When a thin film exposing the (001) face of Pb2RuBiO6 (ca. 8 Å thick, in the ordered crystal's own setting) is calculated with DFT (LDA) (remark: not the ground state), the work function is 4.39 eV.

When Zr4N5(001) surface in C2/m, monoclinic (slab thickness = 20.4 Å) is calculated with HSEsol, the work function is 3.46 eV.

We ran BEEF-vdW on LiYCu2P2 in P-3m1, trigonal and found that its calculated band gap is 0.00 eV.

We ran hybrid DFT (HSE06) on a substitutional Te impurity at the P site (Te(P)) (next to 4 Ga) in ordered In0.25Ga0.75P in Amm2, orthorhombic (1/16 substitution) (remark: doubtful: the run may have ended in a false, metastable or unconverged electronic or spin state) and found that its calculated widest gap near the Fermi level is 1.821 eV.

We ran DFT (r2SCAN) on Mg4Rh2Ag3 in P-3m1 and found that its density of states within about 0.2 eV of the Fermi level is 0.302 states/eV per atom.

When MgZnGa(11-20) surface in P-6m2, hexagonal (slab thickness = 10.8 Å) is calculated with DFT (PBEsol), the surface energy is 0.90 J/m2.

We ran DFT (LDA) on BaPdGa(110) surface in P2_13, cubic (slab thickness = 9.6 Å) and found that its density of states within about 0.2 eV of the Fermi level is 0.625 states/eV per atom.

When ordered MgCu2Si0.5Ge0.5S3Se in Cm, monoclinic is calculated with TASK, the electron effective mass is 0.47 m_e.

As measured, bulk PbO2 (β, P42/mnm) has an optical gap of 1.7 eV. We ran hybrid DFT (HSE06) on the (100) surface of PbO2 in Pnma (12.2 Å film) and found that its calculated band gap is 0.66 eV.

We ran DFT (r2SCAN) on V5BGe3 in P63/mcm and found that its lattice constant a is 7.303 Å and its lattice constant c is 4.903 Å.

We ran DFT (PBEsol) on CoPt4Pd(110) surface in P4/mmm, tetragonal (slab thickness = 3.8 Å) and found that its magnetic moment is 0.50 μB/atom.

We ran hybrid DFT (HSE06) on C substituting for B in Ga2BAs2Sb in Cm (1 in 5) (remark: doubtful: it includes the strain energy of another functional's geometry) and found that its substitution energy is 3.10 eV.

We ran DFT (r2SCAN) on SrCuO6I(11-20) surface in P312, trigonal (slab thickness = 5.1 Å) and found that its largest spin moment on one atom is 0.000 μB.

When ordered IrIn0.2Ga0.8(110) surface in P4/mmm, tetragonal (slab thickness = 8.5 Å) is calculated with DFT (LDA), the density of states within about 0.2 eV of the Fermi level is 0.519 states/eV per atom.

When Y substituting for Ru in Ru2B3 in P63/mmc (25% Y) is calculated with DFT (PBEsol), the density of states within about 0.4 eV of the Fermi level is 0.268 states/eV per atom.

Experiment gives Pt (Fm-3m) a mean surface energy of 2.28 J/m² (polycrystal). When Pt(110) surface in I4/mmm, tetragonal (slab thickness = 21.3 Å) is calculated with OFR2 (remark: doubtful: it includes the strain energy of another functional's geometry), the surface energy is 1.67 J/m2.

We ran hybrid DFT (HSE06) on a substitutional Y impurity at the Ca site (Y(Ca)) (next to 4 Ca and 12 Pd) in ordered Ba0.25Ca0.75Pd2 in P3m1, trigonal (1/9 substitution) (remark: doubtful: it includes the strain energy of another functional's geometry) and found that its substitution energy is -0.45 eV.

When MnAgIn2Se2S2 in Fmm2, orthorhombic is calculated with vdW-DF2 (remark: doubtful: it includes the strain energy of another functional's geometry), the energy of mixing from MnAgIn2Se4 and MnAgIn2S4 in the I-42m structure is 2.969 meV/atom.

When the neutral C interstitial (C(i)) in RuCu2Al3 in P4/mmm, tetragonal (24-atom simulation cell) is calculated with DFT (PBEsol), the density of states within about 0.4 eV of the Fermi level is 0.239 states/eV per atom.

We ran hybrid DFT (HSE06) on a substitutional Zr impurity at the Ti site (Zr(Ti)) in TiNb3 in Fm-3m, cubic (1/8 substitution) and found that its substitution energy is 0.12 eV.

We ran DFT (PBEsol) on a substitutional Nb impurity at the W site (Nb(W)) in WRu2 in C2/c, monoclinic (1/16 substitution) and found that its density of states within about 0.4 eV of the Fermi level is 0.806 states/eV per atom.

We ran hybrid DFT (HSE06) on a neutral Ir-on-Al antisite in Ir6InAl in P4/mmm (32-atom cell) and found that its density of states within about 0.4 eV of the Fermi level is 0.640 states/eV per atom.

We ran BEEF-vdW on the neutral N interstitial (N(i)) in Sc4Rh3Cu in P4/mmm, tetragonal (32-atom cell, μi = μi(pure element)) (remark: doubtful: it includes the strain energy of another functional's geometry) and found that its formation energy is -1.55 eV.

We ran hybrid DFT (HSE06) on MnAg3S4(100) surface in I-42m, tetragonal (slab thickness = 5.6 Å) (remark: doubtful: it includes the strain energy of another functional's geometry) and found that its surface energy is 0.30 J/m2.

When Pd3Ge4 in R-3m, rhombohedral is calculated with DFT (PBEsol), the lowest optical phonon at the zone centre (negative if imaginary) is 51.64 cm⁻¹.

When Fe2Pd8Ag in C2/m is calculated with MACE-MPA-0 (machine-learned potential), the bulk modulus is 147 GPa.

We ran HSE12 on TaV2C2 in R-3m, rhombohedral and found that its density of states within about 0.4 eV of the Fermi level is 0.346 states/eV per atom.

We ran PET-OMat-S (machine-learned potential) on Si substituting for Sb in CaFe4Sb12 in Im-3 (1 in 24) and found that its substitution energy is 0.73 eV.

We ran hybrid DFT (HSE06) on Sr3Mg2 in P4/mbm, tetragonal and found that its density of states within about 0.4 eV of the Fermi level is 0.829 states/eV per atom.

When Sc2CoP in Amm2, orthorhombic is calculated with vdW-DF3-opt2, the volume is 16.1 Å³/atom.

When Cl substituting for N in TaMoN in P4/nmm (1 in 8) is calculated with hybrid DFT (HSE06), the density of states within about 0.4 eV of the Fermi level is 0.237 states/eV per atom.

When RhNi3Al4(110) surface in P4/mmm, tetragonal (slab thickness = 8.2 Å) is calculated with HSEsol, the calculated band gap is 0.00 eV.